Calculations on the C–C complex (C_O–C_O) in m-zirconia (charge -1, spin 1/2, on the O site with 4 Zr at a mean 2.21 Å and the O site with 3 Zr at a mean 2.09 Å, about C1 symmetry, nucleus: Zr with 6 O at 2.08 to 2.29 Å and 1 C at 2.38 Å, 3.72 Å from the atom with the most spin) with HSE06 (remark: not checked against measurements; this charge is never the stable one) yield a ⁹¹Zr quadrupole coupling constant CQ of -33.6 MHz and a η of 0.77.
With r²SCAN, we obtain for an O atom (bonded to 3 In and 1 Zn; 3.09 Å from the defect) at an O vacancy (charge 0; the missing O was bonded to 3 In and 1 Zn; nearest metals Zn at 1.7 Å, In at 2.0 Å, In at 2.2 Å, In at 2.8 Å and Zn at 3.0 Å) in a-In–Ga–Zn–O with cation ratio In:Ga:Zn = 5:1:3 (remark: such values missed their lab check; a learned potential made the glass; it may ionize in a larger cell) an electric quadrupole coupling constant C_Q of the O-17 nucleus of 2.27 MHz and a quadrupole asymmetry parameter η of 0.41.
Calculations on He trapped at a vacancy of Si in Ti5Si3 (space group P63/mcm) (He next to 2 Ti, including the vacancy's formation, He taken from He gas, removed Si referred to the pure element) with r2SCAN+rVV10 on rescaled r2SCAN geometries (remark: not checked against measurements) yield a solution energy E_sol excluding zero-point energy of 5.47 eV and a dissolution energy with r2SCAN zero-point correction of 5.55 eV.
Calculations on HCO adsorbed on CO-precovered Ir(111) with 7.8 CO per nm² (1.03 nm² cell) with RPBE//rev-vdW-DF2 (remark: the same calculation in rev-vdW-DF2 missed its lab check on clean surfaces; the layer rearranges into a higher form than its reference, and a lower one may exist) yield an energy of formation from CH₄(g), H₂O(g) and H₂(g) of 2.47 eV and a change in E_ads with respect to the pristine surface (positive = less strongly bound) of 0.68 eV.
With r2SCAN-D4/SMD//B3LYP-D4, we obtain for the aqueous cleavage of the Sn-O bond of Sn(OH)3-OZn(OH)(H2O)2 (a cluster model of an oxide of In, Ga, Zn or Sn, such as IGZO or ITO) by H3PO4 (3 further explicit waters, etchant at 1 mol/L, a path on which the metal first binds the new group) (remark: this method missed its lab check; in ωB97M-V/SMD it lies below a neighboring minimum, so is no barrier from that side; includes the metal's uptake of water; the metal may hold too few waters; forms with a further bridge, which can be much lower, were left out) a G(TS2) − G(separated reactants) for H transfer at 25 °C of -149.4 kJ mol⁻¹.
Calculations on decomposition of adsorbed Rh(CH₂CHCH₂)₂(CH₂CHCH) to adsorbed Rh(CH₂CHCH₂)₂ and adsorbed CH₂CHCH on the Rh(100) surface with harmonic transition-state theory on RPBE//rev-vdW-DF2 (remark: the path may not begin at the reactant's pose) yield a log₁₀(k_−1/s⁻¹), reverse step, per site with θ = 1 for each reacting adsorbate, T = 300 °C of 7.5.
Calculations on the gas-phase ligand exchange PtH2(MeCp)(CH3) + AlH3 → PtH3(MeCp) + AlH2(CH3) with ωB97X-D3(BJ) yield a ΔSr(T = 298 K, P = 1 bar) of 29.6 J/(mol K) and a reaction zero-point energy change ΔE_ZPE of 0.9 kJ mol⁻¹.
Calculations on an extra Ga atom in amorphous SiO2 with one OH group to six Si (Fermi level at mid-gap) with r²SCAN (remark: not checked against measurements; the glass is a bond-switching model) yield a charge state with the lowest formation energy of 1 e.